Simulation summary

An O atom (bonded to 3 In and 1 Ga at 1.92 to 2.39 Å) in amorphous 2:1:1 indium-gallium-zinc oxide (non-defective cell, melt-quench realization 8) was studied in HSE06 on r2SCAN geometries (remark: such values missed their lab check; a learned potential made the glass), where its C_Q (e²qQ/h) of ¹⁷O equals 2.79 MHz.